Task: estimate the DFT-PBEsol result for P21/c Hf<sub>0.5</sub>Zr<sub>0.5</sub>O<sub>2</sub> with 3.12% of the cations replaced by Ge (stress-free, one quasi-random Zr16Hf15GeO64 cell) (remark: not checked against measurements).
Answer: energy relative to the polar Pca21 phase -53.1 meV per formula unit

Q: What does transition-state theory on r²SCAN+rVV10 give for dichlorodimethylsilane adsorbed on amorphous SiO2 with 4.1 OH per nm² (1.45 nm² cell) (remark: not checked against measurements; one patch of a glass that a learned potential made; the slab has a lower form)?
A: The Arrhenius activation energy of molecular desorption (250 °C) is 0.67 eV, the log10 of the prefactor of molecular desorption in s⁻¹ (250 °C) is 16.3, the log10 of the rate constant of molecular desorption in s⁻¹ (150 °C) is 8.3, the log10 of the rate constant of molecular desorption in s⁻¹ (250 °C) is 9.8, the log10 of the rate constant of molecular desorption in s⁻¹ (350 °C) is 10.9 and the log10 of the rate constant of molecular desorption in s⁻¹ (450 °C) is 11.6.

Task: estimate the r²SCAN+rVV10 result for Lu- and Nb-codoped o-HfO<sub>2</sub> (Pca2₁), Lu at 3.12% and Nb at 3.12% of the cation sublattice (stress-free, one quasi-random Hf30LuNbO64 cell).
Answer: effective coordination number of O 3.4 and mean bond length of O 2.129 Å

Task: estimate the r²SCAN-D4/SMD//B3LYP-D4 with no outer waters result for the aqueous equilibrium [Ni(H2O)6]²⁺ + C6H15NO3 ⇌ [Ni(C6H15NO3)(H2O)2]²⁺ + 4 H2O (ligand, in any protonation state: triethanolamine) (remark: the same calculation in ωB97M-V/SMD missed its lab check; the method's mean absolute error on like measurements is 8.8 log units).
Answer: log10 of the binding constant at 25 °C 10.8

Q: What does r²SCAN ΔSCF give for a zirconium–oxygen defect pair (Zr<sub>Hf</sub>–O<sub>i</sub>) in monoclinic hafnium oxide (space group P2<sub>1</sub>/c, #14) (charge +2, atom: Zr with 7 O at 2.05 to 2.41 Å, part of the defect) (remark: such values missed their lab check, which had only other elements; less sure, as charge may have moved towards the hole)?
A: The core-level Zr 3d binding-energy shift (relative to Zr on Hf's site at charge 0) is 0.61 eV and the final-state (screening) part of the Zr 3d shift (relative to Zr on Hf's site at charge 0) is -0.02 eV.

Q: What does r²SCAN+rVV10 give for the reaction Ge2H6(g) → Ge2H5* + H* (dissociative adsorption; Ge2H5 goes to the Ge atom and H to the Si atom) at the two atoms of one dimer (bare Si and bare Ge) on clean Si(001)-2×1 (2.36 nm² cell)?
A: The Ge-Ge distance at the transition state (a bond that the reaction forms) is 2.99 Å, the H-Si distance at the transition state (a bond that the reaction forms) is 1.57 Å, the Ge-H distance at the transition state (a bond that the reaction breaks) is 1.91 Å and the lower bound on the transition state's imaginary frequency is 150 cm-1.

Q: What does DFT-r2SCAN give for V_Os-V_Al divacancy in Os<sub>2</sub>Al<sub>3</sub> (space group I4/mmm, #139) (remark: not checked against measurements; a lower path may exist; uses lower magnetic states in which it wasn't relaxed)?
A: The migration volume (along c) is 5.4 Å³ and the magnitude of the saddle's imaginary frequency (along c) is 2.9 THz.

Task: estimate the DFT-r2SCAN result for a Zn atom (bonded to 4 O; 3.76 Å from the defect) at an O vacancy holding two H (charge +2; as one H on metal and a hydroxyl; the missing O was bonded to 2 Ga and 2 Zn; nearest metals Ga at 1.8 Å, Zn at 2.6 Å, Zn at 2.9 Å, Ga at 3.0 Å and Zn at 3.1 Å) in amorphous Ga-Zn oxide (Ga:Zn = 1:1) (remark: not checked against measurements; a learned potential made the glass; without the cell's charged background, about 0.2 eV higher per unit of positive charge; with the core hole its sign may differ).
Answer: initial-state Zn 1s binding-energy shift (relative to its element's mean in the defect-free film) -0.12 eV and initial-state Zn 1s binding-energy shift (relative to the same atom without the defect) 0.01 eV

Q: What does DFT-r2SCAN give for Ta substituting for Sc at the Σ5 (210)[001] symmetric tilt grain boundary in L12 Al3Sc (0.89 solute atoms per nm²) (remark: not checked against measurements)?
A: The segregation energy from the same sort of site in bulk Al3Sc (negative if bound) (most stable site) is -0.14 eV.

Q: What does ωB97X-D3(BJ) give for an intermediate of the gas-phase ligand exchange MoO2F2 + Al(CH3)2Cl → MoO2ClF + Al(CH3)2F (singlet, with both the old and the new bonds)?
A: The Al-F distance (bond that the reaction forms) is 1.80 Å and the Al-F Mayer bond order (bond that the reaction forms) is 0.58.

Task: estimate the ωB97X-D3(BJ) result for gaseous MoCl3(NMe2) (name: trichloro(dimethylamido)molybdenum).
Answer: Hirshfeld charge on the Mo atom 0.61 e, least positive Hirshfeld charge on one Cl atom -0.23 e, most positive Hirshfeld charge on one Cl atom -0.22 e, Hirshfeld charge on the dimethylamido ligand 0.07 e, Hirshfeld spin population on the Mo atom 1.58 and lowest Hirshfeld spin population on one Cl atom 0.10

Task: estimate the RPBE//rev-vdW-DF2 result for the reaction Ru(CH2CHCHCH2)(PhEt)* + O* → Ru(CH2CHCHCH)(PhEt)* + OH* on Ru(10-15) (PhEt: ethylbenzene) (remark: this method puts whole depositions too far uphill).
Answer: reaction energy (each species adsorbed separately) -0.87 eV

Task: estimate the r²SCAN+rVV10 result for monoclinic (P21/c) ZrO<sub>2</sub> with La on 6.25% of cation sites and H on 3.12% of anion sites (stress-free, one quasi-random Zr30La2O62H2 cell) (remark: not checked against measurements).
Answer: calculated band gap (counting any defect levels) 4.21 eV

Q: What does DFT-HSE06 give for H interstitial in a TiN(001)/monoclinic ZrO<sub>2</sub>(010)/TiN(001) stack containing 5.5 additional O per nm² (4.5 Å from the electrode's outer plane at interface 1, in the monoclinic ZrO2, 9.2×10¹³ per cm²) (remark: one site in one model; only its sign was checked against measurements)?
A: The shift of the electron barrier (positive if the effective work function rises) is -0.22 eV.

Q: What does r²SCAN+rVV10 give for the reaction O-H* + SiMe3(NMe2) → O-SiMe3* + HNMe2 (first ligand exchange) on hydroxylated (-111) surface of monoclinic ZrO<sub>2</sub>, bearing 4.5 bridging OH groups per square nanometre (1.33 nm² cell) (remark: this method missed its lab check on barriers)?
A: The activation barrier (from the adsorbed state) is 0.55 eV, the transition-state energy (relative to the separated reactants) is -0.33 eV, the reverse barrier (from the adsorbed products) is 1.15 eV and the overall barrier (largest rise from any state to a later one, desorption included) is 0.55 eV.

Q: What does rev-vdW-DF2 give for the (113) facet of titanium disilicide (space group Fddd, #70) (outer planes as cut: Si/Si/Ti/Ti at depths of 0.0/0.6/0.8/1.4 Å, axes: 4.8 × 8.3 × 8.5 Å) (remark: not checked against measurements)?
A: The surface energy is 2.25 J/m2.

Task: estimate the B2GP-PLYP-D3(BJ)//ωB97X-D3(BJ) result for the reaction TiH<sub>4</sub>(g) + e⁻ → TiH<sub>3</sub>⁺(g, rearranged) + H⁻(g) + e⁻ (remark: not checked against measurements).
Answer: thermochemical threshold energy at 0 K 8.77 eV

Task: estimate the r²SCAN with half a core hole result for an O atom (neighbours Ga at 1.87 Å (which has 4 O), Ga at 1.88 Å (4 O), In at 2.13 Å (4 O)) in InGaZnO<sub>4</sub> (amorphous, quench rate = 270 K/ps) (defect-free, quenched sample 1, 1 eV broadening, energy scale calibrated to ZnO's measured peak) (remark: such values missed their lab check; a learned potential made the glass).
Answer: onset of the O K-edge absorption (where the cross-section reaches 0.25 Mb) 532.51 eV, centroid of the O K-edge absorption (over 528 to 548 eV) 538.66 eV and peak energy of the O K-edge absorption (the only peak) 537.1 eV

Q: What does optB86b-vdW give for a MoS<sub>2</sub> monolayer on a polar CuBiP<sub>2</sub>S<sub>6</sub> monolayer (2×2 on 1×1 cells, the polar layer strained to fit, the polar layer's dipole towards MoS2, which lies on its side with the Cu) (remark: not checked against measurements)?
A: The interlayer binding energy is 20.96 meV/Å², the interlayer spacing between the facing atomic planes is 3.220 Å and the electrostatic potential step (vacuum above minus below) is 0.193 V.

Q: What does ωB97M-V//ωB97X-D3(BJ) give for gaseous Mo(dmae)2 (name: bis(2-dimethylaminoethoxo)molybdenum) (remark: not checked against measurements; a ground state's spin is unsure)?
A: The vertical ionization energy is 5.42 eV and the adiabatic ionization energy is 4.75 eV.

Task: estimate the r²SCAN+rVV10 result for aniline adsorbed on amorphous Si<sub>3</sub>N<sub>4</sub> film surface with NH<sub>2</sub> and NH site densities of 4.3 and 4.3 nm⁻², respectively (1.16 nm² cell) (remark: one patch of a glass that a learned potential made; the reference surface relaxed to a lower form; the slab has a lower form).
Answer: shortest distance from the molecule's H to the surface's N 2.11 Å and net Bader charge of the adsorbed molecule -0.02 e

Task: estimate the r²SCAN on HSE06 geometries result for a vacancy of C next to interstitial H in C (space group Fd-3m) (charge 0, spin 3/2, about C3v symmetry, nucleus: C with 1 H at 1.12 Å and 3 C at 1.52 Å, 2.73 Å from the atom with the most spin) (remark: a state with opposed spins is lower; not HSE06's ground state; in a test radical the isotropic part was over 25% off the all-electron value).
Answer: isotropic ¹³C hyperfine coupling a 32.4 MHz and axial ¹³C hyperfine coupling b (A∥ = a + 2b) 6.72 MHz

Task: estimate the HSE06 on r²SCAN+rVV10 geometries result for La/Ta-codoped HfO<sub>2</sub> in the antipolar Pbca phase, 12.5 cation% La and 12.5 cation% Ta (stress-free, one quasi-random Hf24La4Ta4O64 cell) (remark: not checked against measurements; the polar phase is strongly distorted).
Answer: energy relative to the polar Pca21 phase 10.0 meV per formula unit

Task: estimate the DFT (LDA) result for P21/c Hf<sub>0.5</sub>Zr<sub>0.5</sub>O<sub>2</sub> with 6.25% of the cations replaced by Ge (clamped to the polar phase's (001) plane at -3% biaxial strain, in its own lowest orientation, one quasi-random Hf15Zr15Ge2O64 cell) (remark: not checked against measurements).
Answer: mean static permittivity (at fixed strain) 17.7, static permittivity normal to the film (at fixed strain, with its long axis along the film's normal and its twofold axis in the film's plane) 15.1, mean optical permittivity 5.16, lowest principal static permittivity (at fixed strain) 14.9, middle principal static permittivity (at fixed strain) 18.5 and highest principal static permittivity (at fixed strain) 19.7